First-principles data

Formula; Symmetry; Functional; Result
Pt2Nb11N10; P3m1; r2SCAN; net magnetic moment μ 0.0 μB/atom
NbS3-I; P-1; HSE06+D3; ΔHf -0.9 eV per atom